Simulation summary

compound	space group	system	functional	result
trigonal InGaN2	P3m1	-	MACE-MPA-0 (machine-learned potential)	formation enthalpy -0.2 eV/atom
orthorhombic Cs4ClBr3	Cmmm	(001) plane strained biaxially by -1%	HSE06@PBE	computed E_g^dir 5.540 eV